Computed values

Calculations on gaseous Ga(vinyl)⁺ (doublet, cation of: vinylgallium) with ωB97X-D3(BJ) yield a net atomic charge of gallium in the Hirshfeld scheme of 0.79 e, a Hirshfeld group charge q(CH=CH₂) of 0.21 e, an integrated spin density on the Ga atom (Hirshfeld partitioning) of 0.56 and a spin population on the CH=CH2 group (Hirshfeld) of 0.44.